First-principles data

When cubic SrSnF₆ (Fm3̄m) is calculated with PBEsol+D3(BJ), the bulk elastic modulus is 56 GPa.
When orthorhombic ordered Hf₀.₇₅Zr₁.₂₅Au₂In (Amm2) is calculated with DFT (PBEsol), the bulk elastic modulus is 143 GPa.
We ran PET-OMAD-S (machine-learned potential) on tetragonal NbV₂Mo (P4/mmm) and found that its bulk elastic modulus is 179 GPa.
We ran rVV10 on monoclinic MnCo₂Se₆ (C2/m) and found that its bulk elastic modulus is 52 GPa.
When tetragonal Mn₂Fe₃Pt₂Ni₃ (P4mm) is calculated with DFT (PBEsol) (remark: not the ground state), the bulk elastic modulus is 177 GPa.
When TiCoNi4Al4 (Cm) is calculated with SevenNet-l3i5 (machine-learned potential), the bulk elastic modulus is 161 GPa.
When MgZr2In (I4/mmm) is calculated with PET-OMat-S (machine-learned potential), the bulk elastic modulus is 76 GPa.
When monoclinic LaScNiS₃ (P2₁/m) is calculated with PET-OMat-S (machine-learned potential), the bulk elastic modulus is 80 GPa.
When Rh3NiB2 (C2/m) is calculated with PET-OMat-S (machine-learned potential), the bulk elastic modulus is 212 GPa.
We ran MACE-MPA-0 (machine-learned potential) on monoclinic CaEuGeAs₂ (Cm) and found that its bulk elastic modulus is 46 GPa.
When CaIrSn3 (I4mm) is calculated with DFT (PBEsol), the bulk elastic modulus is 78 GPa.
When Nb6Ta4MoTi (Imm2) is calculated with MACE-MPA-0 (machine-learned potential), the bulk elastic modulus is 176 GPa.
When tetragonal SrCa₈Mg₄ (I4/mmm) is calculated with PET-OMAD-S (machine-learned potential), the bulk elastic modulus is 20 GPa.
When triclinic In₁₂C₂P₃N (P1) is calculated with PET-MAD-S 1.6 (machine-learned potential), the bulk elastic modulus is 57 GPa.
We ran PET-MAD-S 1.6 (machine-learned potential) on tetragonal Cs₂AgBiI₅Br (I4mm) and found that its bulk elastic modulus is 20 GPa.
We ran DFT (PBEsol) on monoclinic ordered Sr₀.₅Ca₁.₅AuO₂Cl (Pm) and found that its bulk elastic modulus is 61 GPa.
When tetragonal CaMgCu (P4/nmm) is calculated with DFT (PBEsol), the bulk elastic modulus is 42 GPa.
We ran MACE-MPA-0 (machine-learned potential) on HfZr3O (Pm-3m) and found that its bulk elastic modulus is 125 GPa.
When HfZr3Sn2S4Se8 (Cm) is calculated with MACE-MPA-0+D3(BJ) (machine-learned potential), the bulk elastic modulus is 30 GPa.
We ran DFT (PBEsol) on rhombohedral Ra₂AsI (R3̄m) and found that its bulk elastic modulus is 25 GPa.
When orthorhombic LaSi (Cmcm) is calculated with hybrid DFT (HSE06), the bulk elastic modulus is 70 GPa.
When Ba2SrIn3Sn3H3 (R3) is calculated with PET-OMAD-S (machine-learned potential), the bulk elastic modulus is 37 GPa.
When monoclinic Ca₂Mg₃Au₂Ga (Cm) is calculated with DFT (PBEsol), the bulk elastic modulus is 52 GPa.
We ran DFT (PBEsol) on monoclinic Hf₃Ti₂TaN₆ (C2/m) and found that its bulk elastic modulus is 294 GPa.